Relaxed structures from a DFT study of these cases:
- an O vacancy with added F near the interface of amorphous ZrO2 on amorphous Al2O3
- an O vacancy near the interface of amorphous ZrO2 on amorphous Al2O3

They can include metastable forms and reference structures, such as a clean host or a free molecule. Learned potentials proposed many of the starting structures, and made any amorphous part.

A periodic cell (Al52FO157Zr40, charge +1), relaxed in r2SCAN:
250
Lattice="11 0 0 0 11 0 0 0 23.5601" pbc="T T T"
O 0.703 4.524 0.128
Zr 0.016 6.563 0.198
Zr 1.093 9.482 0.347
Zr 4.607 2.258 0.425
O 2.307 0.147 0.532
O 9.593 3.107 0.519
O 3.824 5.382 0.504
O 6.988 7.21 0.542
Zr 8.094 1.806 0.787
O 9.949 8.222 1.041
Zr 7.966 8.892 1.034
Zr 4.428 9.999 1.051
O 4.327 7.753 1.441
O 8.53 10.93 1.375
O 1.41 7.629 1.481
O 0.839 1.926 1.644
O 7.446 4.963 1.59
O 6.245 9.794 1.78
Zr 5.403 5.761 1.897
O 4.286 1.051 1.995
O 5.001 3.647 2.015
Zr 0 3.78 2.145
O 10.203 5.783 2.112
O 0.63 9.949 2.314
O 6.924 1.604 2.537
O 3.239 9.825 2.72
Zr 2.054 0.597 2.755
O 1.65 4.28 3.035
Zr 10.705 8.127 2.986
O 8.479 8.97 3.098
Zr 2.992 7.875 3.293
Zr 8.373 5.349 3.378
O 3.951 6.102 3.377
O 6.666 6.681 3.384
Zr 7.417 10.793 3.397
Zr 5.181 2.349 3.583
O 9.528 3.579 3.589
O 1.27 7.024 4.013
O 3.297 1.578 4.133
O 9.074 0.703 4.2
O 6.987 3.889 4.181
O 9.488 7.012 4.336
O 1.005 0.73 4.496
O 6.097 9.586 4.483
Zr 2.674 4.917 4.581
O 4.421 3.873 4.69
Zr 7.55 7.955 4.841
O 0.027 9.017 4.903
Zr 8.404 2.485 5.023
O 6.509 1.443 5.118
O 3.478 8.317 5.239
Zr 10.422 10.832 5.532
O 7.711 5.938 5.559
O 1.791 3.387 5.684
O 8.584 9.597 5.677
Zr 5.936 4.779 5.848
Zr 2.36 1.405 5.98
Zr 0.062 7.172 5.952
O 1.722 5.887 6.21
Zr 4.858 9.43 6.155
O 4.191 0.392 6.298
O 10.122 1.932 6.263
O 10.368 5.221 6.276
O 4.289 5.927 6.343
O 6.582 8.273 6.64
O 7.889 3.483 6.716
O 1.363 10.86 6.85
O 5.12 3.32 7.125
Zr 0.868 4.168 7.343
Zr 5.819 1.363 7.353
Zr 8.655 5.334 7.423
O 1.211 8.075 7.422
O 7.856 0.77 7.497
Zr 3.045 6.903 7.508
O 9.468 7.386 7.642
Zr 7.911 9.642 7.594
O 9.985 10.456 7.604
O 6.565 5.495 7.742
O 5.907 10.318 7.947
O 1.773 2.398 7.971
O 3.842 8.709 8.007
Zr 9.564 1.674 8.217
O 10.107 3.785 8.443
Zr 0.764 9.816 8.441
O 1.911 5.472 8.675
O 4.058 0.957 8.927
Zr 5.582 4.262 8.91
O 6.273 2.278 9.106
O 0.036 0.815 9.512
O 8.483 5.69 9.454
O 4.345 6.096 9.55
O 8.535 9.348 9.555
Zr 4.364 10.044 9.558
Zr 2.233 1.617 9.821
O 2.175 10.458 9.799
O 3.912 3.44 9.852
Zr 9.492 7.408 9.96
O 8.82 2.139 10.064
O 0.335 8.439 10.111
O 5.891 8.58 10.212
Zr 2.736 4.943 10.456
O 1.42 3.514 10.648
O 6.587 4.042 10.709
Zr 8.971 4.107 10.712
O 5.794 0.027 10.819
Zr 5.435 2.018 10.962
O 10.325 5.904 11.167
Zr 4.782 7.264 11.176
O 3.48 8.846 11.183
Zr 7.364 9.726 11.227
Zr 10.147 0.987 11.42
O 3.559 1.458 11.461
O 8.435 7.877 11.618
Zr 1.436 9.02 11.766
O 1.152 1.39 11.913
O 8.232 0.404 11.992
O 10.188 2.952 11.999
O 3.103 6.21 12.021
Al 0.896 3.242 12.332
F 4.683 3.994 12.307
O 6.223 6.415 12.298
O 10.851 10.133 12.295
O 8.193 4.501 12.477
Al 6.37 4.569 12.456
O 6.419 2.2 12.856
Al 10.67 6.222 12.879
Al 2.654 1.246 12.977
O 1.004 7.466 13.013
Al 7.563 7.327 13.145
O 6.892 9.084 13.139
O 0.706 4.818 13.227
O 2.052 10.45 13.444
Al 8.062 1.424 13.527
O 2.19 2.931 13.57
O 4.179 0.666 13.835
O 9.846 0.927 13.78
O 9.076 6.405 13.804
Al 2.669 6.626 13.773
O 3.515 8.224 14.071
Al 0.25 10.769 14.07
O 6.547 4.592 14.244
Al 5.557 1.604 14.33
Al 8.323 4.606 14.309
O 8.604 2.859 14.518
Al 3.556 10.046 14.475
O 4.293 5.873 14.579
O 6.952 0.507 14.659
Al 6.79 9.724 14.806
Al 1.484 4.131 14.852
O 6.718 7.337 14.91
O 0.829 1.233 15.113
Al 10.195 2.19 15.126
Al 4.86 7.536 15.143
O 1.896 5.891 15.256
Al 5.235 4.6 15.359
O 5.128 9.505 15.42
O 10.737 9.698 15.379
O 10.787 3.896 15.513
O 5.111 2.77 15.614
O 8.16 9.219 15.805
O 8.397 5.258 16.044
O 3.04 10.841 15.988
Al 8.162 7.345 16.072
Al 2.155 1.383 16.25
O 2.341 3.241 16.188
O 9.934 7.137 16.421
O 9.587 1.243 16.488
Al 9.248 10.448 16.554
Al 10.21 5.252 16.664
Al 0.012 8.512 16.679
O 4.233 7.331 16.8
Al 2.241 6.309 16.997
O 5.752 4.915 17.078
Al 4.268 10.332 17.234
O 1.585 7.979 17.337
Al 5.446 2.386 17.38
O 7.184 2.886 17.548
Al 7.538 4.712 17.528
O 5.291 0.703 17.635
O 0.687 5.57 17.577
Al 8.462 1.697 17.74
O 7.292 7.162 17.65
O 7.95 0.022 17.779
O 10.297 9.739 17.811
O 2.438 1.577 17.953
Al 2.471 3.424 17.983
Al 5.54 7.599 17.955
O 3.127 5.204 18.094
O 9.558 4.412 18.151
O 5.441 9.312 18.171
O 2.899 10.103 18.427
O 4.334 3.173 18.604
Al 4.822 4.983 18.658
Al 6.747 10.316 18.823
Al 2.059 8.685 18.899
O 1.105 3.576 19.15
Al 0.092 5.078 19.244
O 9.095 2.067 19.311
O 7.553 5.154 19.265
O 5.243 6.596 19.342
Al 7.962 7.022 19.424
Al 10.622 10.405 19.422
Al 2.604 0.541 19.473
O 7.581 8.915 19.621
O 0.779 0.665 19.741
O 9.684 6.899 19.671
Al 8.757 3.857 19.771
O 0.609 9.012 19.858
O 2.976 7.939 20.187
O 6.625 0.446 20.27
O 1.046 6.248 20.257
Al 0.901 2.337 20.395
O 2.658 2.026 20.503
O 5.264 4.446 20.454
Al 3.89 3.233 20.607
Al 10.942 7.584 20.638
O 9.381 10.792 20.579
Al 8.2 1.283 20.692
O 10.194 4.236 20.754
O 3.673 10.669 20.781
O 7.75 3.036 21.008
Al 2.632 6.335 21.037
Al 5.721 6.097 21.126
O 7.226 7.031 21.135
Al 7.192 8.77 21.331
O 2.909 4.559 21.369
Al 3.912 8.922 21.365
Al 5.216 0.313 21.452
O 4.988 2.243 21.616
O 5.603 9.4 21.68
Al 6.318 3.477 21.825
O 4.332 6.967 21.9
O 0.386 2.418 22.11
O 0.065 8.095 22.344
Al 9.457 10.642 22.332
O 8.404 1.037 22.473
O 6.398 5.094 22.534
Al 10.305 3.871 22.556
O 8.325 9.302 22.579
O 1.986 6.416 22.764
O 9.387 5.529 22.95
Al 2.474 4.562 23.144
O 3.11 8.905 23.063
O 0.011 10.961 23.062
O 5.087 0.362 23.241
O 2.726 2.787 23.449
Al 1.24 1.534 23.469
O 6.539 2.738 23.49
Al 7.719 5.707 23.519
Al 3.486 7.106 23.539

A periodic cell (Al52FO157Zr40, charge +1), relaxed in r2SCAN:
250
Lattice="11 0 0 0 11 0 0 0 23.5601" pbc="T T T"
O 0.711 4.511 0.124
Zr 0.025 6.55 0.184
Zr 1.093 9.463 0.341
Zr 4.611 2.24 0.419
O 2.298 0.136 0.528
O 9.592 3.089 0.506
O 3.848 5.358 0.489
O 6.985 7.178 0.555
Zr 8.097 1.79 0.784
O 9.943 8.217 1.014
Zr 7.956 8.869 0.999
Zr 4.427 9.988 1.038
O 4.32 7.73 1.434
O 8.525 10.915 1.388
O 1.397 7.61 1.478
O 0.836 1.929 1.633
O 7.438 4.938 1.598
O 6.248 9.777 1.752
Zr 5.385 5.75 1.914
O 4.306 1.033 1.99
O 4.994 3.635 2.04
O 10.191 5.786 2.114
Zr 10.993 3.784 2.152
O 0.616 9.925 2.311
O 6.935 1.601 2.578
Zr 2.029 0.589 2.74
O 3.222 9.816 2.694
Zr 10.647 8.113 2.979
O 1.619 4.281 3.084
O 8.474 8.93 3.084
Zr 2.946 7.868 3.259
Zr 8.341 5.332 3.383
O 3.921 6.095 3.378
O 6.658 6.665 3.407
Zr 7.443 10.76 3.379
Zr 5.175 2.345 3.598
O 9.517 3.576 3.595
O 1.21 7.042 4.021
O 3.255 1.619 4.091
O 9.056 0.723 4.208
O 6.981 3.923 4.231
O 9.424 6.973 4.366
O 6.078 9.584 4.445
O 0.964 0.761 4.474
Zr 2.685 4.914 4.612
O 4.437 3.875 4.735
Zr 7.497 7.935 4.865
O 10.932 9.013 4.894
Zr 8.374 2.5 5.042
O 6.491 1.484 5.209
O 3.452 8.335 5.176
Zr 10.398 10.838 5.535
O 1.804 3.399 5.728
O 7.596 5.98 5.728
O 8.502 9.645 5.673
Zr 0.037 7.154 5.932
Zr 2.341 1.417 5.951
Zr 5.894 4.745 5.984
Zr 4.811 9.47 6.096
O 4.17 0.431 6.234
O 1.692 5.885 6.201
O 10.017 1.928 6.329
O 10.277 5.223 6.348
O 4.251 5.923 6.448
O 6.521 8.303 6.645
O 7.756 3.485 6.744
O 1.329 10.87 6.783
O 4.923 3.302 7.218
Zr 0.792 4.197 7.333
Zr 5.796 1.428 7.392
O 1.135 8.117 7.379
Zr 8.543 5.275 7.559
Zr 2.966 6.939 7.58
Zr 7.853 9.664 7.588
O 9.951 10.43 7.596
O 7.823 0.792 7.739
O 9.394 7.366 7.705
O 5.854 10.353 7.864
O 1.535 2.335 7.977
O 6.469 5.36 8.002
O 3.755 8.793 7.957
Zr 9.568 1.655 8.319
Zr 0.774 9.898 8.429
O 10.038 3.791 8.475
O 1.544 5.639 8.674
O 4.012 1.013 8.808
Zr 5.202 4.242 9.053
O 6.209 2.421 9.176
O 3.948 6.331 9.489
O 8.459 9.222 9.547
Zr 4.363 10.077 9.482
O 10.921 0.688 9.582
O 8.632 5.648 9.613
O 3.311 3.702 9.739
Zr 2.348 1.798 9.759
Zr 9.57 7.466 9.803
O 2.202 10.5 9.802
O 0.341 8.533 10.04
O 5.847 8.491 10.239
O 9.011 2.292 10.262
O 5.967 10.972 10.548
O 0.901 3.752 10.611
Zr 2.214 5.31 10.571
Zr 9.687 4.19 10.744
O 5.933 3.996 10.995
Zr 5.799 1.881 11.12
O 10.572 6.133 11.227
Zr 4.558 7.333 11.232
Zr 7.354 9.667 11.219
O 3.682 9.212 11.304
O 3.857 1.631 11.423
Zr 10.221 1.035 11.546
Zr 1.583 9.104 11.642
O 1.406 1.501 11.71
O 2.41 7.119 11.658
F 3.965 5.307 11.843
O 8.732 7.941 11.814
O 8.206 0.407 11.958
O 6.24 6.56 12.221
O 10.948 10.226 12.249
O 8.354 4.579 12.301
Al 6.583 4.823 12.347
O 10.396 2.939 12.418
Al 1.126 3.267 12.373
Al 10.094 7.059 12.695
Al 2.84 1.213 12.87
O 6.475 2.098 13.022
O 1.484 4.997 12.975
O 6.835 9.13 13.133
Al 7.402 7.422 13.234
O 0.607 7.786 13.216
O 2.101 10.464 13.386
Al 8.08 1.3 13.617
O 2.346 2.806 13.61
Al 2.039 6.712 13.586
O 4.287 0.528 13.749
O 9.829 0.799 13.814
O 8.859 6.544 13.916
O 3.398 8.076 14.018
O 6.619 4.577 14.096
Al 0.303 10.708 14.078
Al 8.401 4.539 14.221
Al 5.6 1.435 14.429
Al 3.547 9.969 14.437
O 8.628 2.804 14.502
O 4.316 5.608 14.672
O 6.995 0.367 14.76
Al 1.733 4.201 14.794
O 6.572 7.394 14.925
Al 6.727 9.574 14.89
Al 10.267 2.189 15.04
O 0.847 1.216 15.064
Al 4.665 7.288 15.094
O 10.901 3.96 15.27
Al 5.385 4.465 15.346
O 1.862 5.987 15.258
O 5.03 9.468 15.434
O 10.766 9.67 15.394
O 5.212 2.663 15.646
O 8.196 9.126 15.779
O 3.054 10.867 15.925
O 8.441 5.182 15.967
Al 8.212 7.244 15.981
Al 2.174 1.398 16.197
O 2.396 3.254 16.175
O 9.655 1.245 16.45
O 9.981 7.071 16.386
Al 9.277 10.418 16.508
Al 10.306 5.215 16.574
Al 0.023 8.463 16.686
O 4.16 7.248 16.801
Al 2.317 6.311 16.993
O 5.839 4.851 17.065
Al 4.282 10.274 17.158
Al 5.517 2.316 17.426
O 1.586 7.95 17.362
Al 7.634 4.683 17.514
O 0.75 5.508 17.55
O 7.244 2.843 17.57
O 7.337 7.077 17.582
O 7.987 0.01 17.729
O 5.34 0.621 17.656
Al 8.546 1.675 17.718
O 10.296 9.7 17.803
O 2.458 1.568 17.911
Al 5.569 7.528 17.869
Al 2.497 3.414 17.973
O 9.586 4.375 18.075
O 3.17 5.163 18.115
O 5.471 9.24 18.074
O 2.927 10.081 18.378
O 4.386 3.122 18.6
Al 4.88 4.934 18.633
Al 6.728 10.317 18.736
Al 2.084 8.676 18.892
O 1.118 3.545 19.137
Al 0.122 5.058 19.209
O 9.149 2.036 19.309
O 7.609 5.125 19.257
O 5.299 6.561 19.293
Al 2.63 0.523 19.423
Al 7.984 7.008 19.377
Al 10.636 10.378 19.402
O 9.711 6.897 19.629
O 7.579 8.906 19.552
O 0.804 0.636 19.709
Al 8.786 3.822 19.756
O 0.638 9.002 19.859
O 6.641 0.42 20.236
O 1.067 6.226 20.237
O 3.004 7.916 20.168
Al 0.922 2.302 20.374
O 5.291 4.426 20.439
O 2.682 2.002 20.472
Al 3.914 3.211 20.588
Al 10.963 7.564 20.614
O 9.399 10.765 20.569
Al 8.215 1.25 20.671
O 10.209 4.236 20.735
O 3.693 10.646 20.741
O 7.77 3.001 20.99
Al 2.657 6.308 21.011
Al 5.76 6.083 21.09
O 7.252 7.033 21.097
Al 7.208 8.774 21.266
Al 3.932 8.906 21.343
Al 5.231 0.295 21.425
O 2.93 4.533 21.357
O 5.009 2.225 21.603
O 5.62 9.389 21.662
Al 6.34 3.458 21.808
O 4.363 6.943 21.875
O 0.396 2.401 22.09
O 0.077 8.07 22.329
Al 9.463 10.62 22.319
O 8.402 1.01 22.468
Al 10.313 3.857 22.539
O 6.437 5.078 22.502
O 8.322 9.284 22.554
O 2.01 6.396 22.749
O 9.394 5.509 22.953
O 3.126 8.888 23.046
Al 2.485 4.547 23.128
O 0.008 10.943 23.062
O 5.071 0.348 23.22
O 2.732 2.771 23.442
Al 1.239 1.526 23.459
O 6.543 2.729 23.494
Al 7.725 5.679 23.526
Al 3.518 7.086 23.507

A periodic cell (Al52FO157Zr40, charge +1), relaxed in r2SCAN:
250
Lattice="11 0 0 0 11 0 0 0 23.5601" pbc="T T T"
O 0.69 4.495 0.133
Al 3.273 7.123 0.094
Zr 0.01 6.546 0.159
Zr 4.61 2.223 0.412
Zr 1.102 9.45 0.37
O 9.594 3.082 0.514
O 7.054 7.235 0.513
O 2.304 0.131 0.582
O 3.719 5.396 0.56
Zr 8.118 1.77 0.817
O 10.076 8.274 1.044
Zr 8.018 8.896 1.065
Zr 4.469 9.965 1.063
O 1.642 7.546 1.292
O 4.361 7.758 1.435
O 8.587 10.917 1.433
O 7.437 4.969 1.575
O 0.834 1.919 1.662
O 6.3 9.8 1.775
Zr 5.357 5.766 1.859
O 4.337 1.038 1.99
O 4.999 3.639 1.997
Zr 0 3.782 2.14
O 10.206 5.847 2.111
O 0.741 9.814 2.383
O 6.966 1.59 2.6
Zr 2.073 0.574 2.762
O 3.327 9.841 2.763
O 1.633 4.309 3.028
Zr 10.649 8.058 3.039
O 8.498 8.924 3.119
Zr 2.987 7.899 3.288
Zr 8.31 5.338 3.365
O 3.953 6.116 3.376
O 6.66 6.687 3.369
Zr 7.445 10.762 3.459
Zr 5.188 2.344 3.571
O 9.506 3.589 3.568
O 1.25 7.072 3.916
O 3.298 1.57 4.11
O 9.088 0.737 4.214
O 6.968 3.915 4.202
O 9.397 6.955 4.39
O 0.988 0.728 4.478
O 6.041 9.55 4.457
Zr 2.681 4.937 4.569
O 4.423 3.862 4.689
Zr 7.46 7.928 4.872
Zr 8.376 2.508 5.022
O 10.903 8.966 4.962
O 6.499 1.443 5.167
O 3.435 8.283 5.275
Zr 10.424 10.826 5.525
O 1.793 3.363 5.611
O 8.464 9.678 5.64
O 7.521 5.983 5.714
Zr 2.361 1.396 5.975
Zr 5.864 4.709 5.952
Zr 10.898 7.139 6.04
O 1.588 5.881 6.103
Zr 4.803 9.464 6.145
O 4.181 0.425 6.282
O 10.069 2.01 6.293
O 10.16 5.165 6.267
O 4.177 5.857 6.387
O 7.683 3.463 6.711
O 6.513 8.318 6.673
O 1.335 10.853 6.791
Zr 0.694 4.101 7.143
O 4.859 3.261 7.19
Zr 5.799 1.448 7.41
O 1.117 8.09 7.412
Zr 8.482 5.267 7.549
Zr 2.934 6.945 7.489
O 9.39 7.33 7.65
Zr 7.837 9.703 7.579
O 9.954 10.459 7.58
O 7.824 0.821 7.653
O 1.552 2.34 7.914
O 5.845 10.384 7.913
O 6.42 5.32 7.969
O 3.767 8.753 7.987
Zr 9.593 1.623 8.266
O 9.995 3.761 8.435
O 1.482 5.525 8.479
Zr 0.769 9.858 8.456
O 3.992 1.041 8.87
Zr 5.093 4.248 9.01
O 6.195 2.464 9.223
O 4.045 6.114 9.389
O 0.036 0.739 9.537
O 8.436 9.311 9.506
Zr 4.331 10.105 9.519
O 8.596 5.619 9.582
O 3.2 3.671 9.735
Zr 2.241 1.781 9.774
O 2.213 10.434 9.83
Zr 9.496 7.463 9.919
O 8.963 2.172 10.14
O 5.809 8.499 10.118
O 0.145 8.672 10.059
Zr 2.067 5.338 10.32
O 0.826 3.715 10.628
Zr 9.594 4.074 10.628
O 2.343 7.341 10.623
O 5.868 10.98 10.667
Zr 4.54 7.347 11.038
Zr 5.636 1.923 11.107
O 5.537 4.096 11.079
O 10.673 6.069 11.102
Zr 7.33 9.66 11.202
O 3.716 1.624 11.441
O 3.749 9.194 11.437
Zr 10.207 0.884 11.485
O 8.46 7.861 11.598
Zr 1.611 9.004 11.63
O 1.303 1.459 11.769
O 8.229 0.365 11.947
O 8.222 4.469 12.126
O 6.15 6.591 12.207
O 10.197 2.776 12.284
Al 6.509 4.849 12.281
O 10.95 10.113 12.309
Al 0.912 3.208 12.371
F 3.271 5.816 12.362
Al 2.758 1.246 12.916
O 6.471 2.137 12.94
Al 10.808 6.291 12.884
Al 7.564 7.364 13.124
O 1.168 7.463 13.11
O 0.746 4.812 13.222
O 6.979 9.12 13.162
O 2.126 10.476 13.391
Al 8.113 1.37 13.527
O 2.248 2.915 13.551
O 9.124 6.315 13.673
O 4.251 0.663 13.832
O 9.827 0.774 13.849
Al 2.702 6.642 13.921
O 6.612 4.665 14.042
Al 8.4 4.579 14.146
O 3.576 8.205 14.107
Al 0.32 10.691 14.073
Al 5.623 1.557 14.421
Al 3.597 10.033 14.43
O 8.644 2.849 14.46
O 7.034 0.489 14.716
O 4.363 5.899 14.664
Al 6.864 9.72 14.836
Al 1.536 4.071 14.865
O 6.788 7.324 14.896
O 0.858 1.205 15.082
Al 10.22 2.137 15.098
Al 4.932 7.563 15.185
Al 5.395 4.652 15.309
O 1.937 5.817 15.312
O 5.192 9.505 15.418
O 10.812 9.647 15.4
O 5.21 2.863 15.544
O 10.832 3.84 15.49
O 8.224 9.185 15.827
O 8.416 5.22 15.964
O 3.033 10.759 15.953
Al 8.199 7.316 16.094
Al 2.184 1.314 16.241
O 2.388 3.176 16.19
O 9.976 7.082 16.38
O 9.617 1.224 16.495
Al 9.314 10.422 16.549
Al 10.223 5.184 16.617
Al 0.051 8.458 16.687
O 4.342 7.396 16.849
Al 2.212 6.23 17.048
O 5.836 4.901 17.065
Al 4.339 10.298 17.172
O 5.249 0.762 17.339
Al 5.475 2.432 17.312
O 1.618 7.913 17.348
O 7.222 2.847 17.526
Al 7.628 4.652 17.503
O 0.675 5.496 17.574
Al 8.485 1.655 17.748
O 7.355 7.161 17.679
O 10.337 9.692 17.818
O 8.01 10.97 17.815
O 2.45 1.522 17.95
Al 2.511 3.364 17.986
Al 5.617 7.641 18.012
O 9.535 4.348 18.097
O 3.17 5.176 18.104
O 5.553 9.372 18.202
O 2.979 10.06 18.401
O 4.381 3.158 18.589
Al 4.888 4.983 18.645
Al 2.128 8.65 18.884
Al 6.92 10.204 18.924
O 1.127 3.531 19.146
Al 0.106 5.038 19.245
O 9.094 2.043 19.326
O 7.578 5.1 19.25
O 5.306 6.591 19.37
Al 10.671 10.363 19.427
Al 2.658 0.487 19.46
Al 7.994 6.925 19.464
O 9.728 6.81 19.66
O 7.664 8.804 19.719
O 0.831 0.613 19.758
Al 8.771 3.818 19.773
O 0.663 8.968 19.838
O 1.106 6.216 20.189
O 3.03 7.901 20.172
O 6.672 0.406 20.276
Al 0.962 2.29 20.394
O 2.718 1.987 20.477
O 5.312 4.425 20.455
Al 3.945 3.202 20.586
Al 10.993 7.534 20.601
O 9.417 10.767 20.571
Al 8.23 1.265 20.722
O 10.21 4.223 20.739
O 3.715 10.615 20.774
Al 2.673 6.295 21.018
O 7.799 3.027 21.063
Al 5.686 6.068 21.187
O 7.256 6.917 21.203
Al 5.247 0.26 21.447
O 2.955 4.512 21.358
Al 7.225 8.658 21.424
Al 3.939 8.858 21.394
O 5.031 2.207 21.605
O 5.641 9.34 21.694
Al 6.342 3.447 21.854
O 4.297 6.941 21.952
O 0.407 2.395 22.098
O 0.042 8.06 22.303
Al 9.498 10.606 22.322
O 8.431 0.988 22.494
Al 10.305 3.838 22.545
O 6.324 5.051 22.616
O 8.375 9.271 22.607
O 1.928 6.343 22.675
O 9.382 5.494 22.94
Al 2.46 4.531 23.124
O 3.088 8.91 23.055
O 0.035 10.945 23.072
O 5.081 0.322 23.23
O 2.726 2.757 23.444
Al 1.237 1.512 23.486
O 6.557 2.679 23.511
Al 7.711 5.703 23.496
